DFT results

Compound	Space group	Method	BSE absorption cross-section at the first N K-edge peak [Mb]
(HF)(NF3)	P21, monoclinic	the Bethe-Salpeter equation for an X-ray absorption spectrum (on r2SCAN's bands)	25.493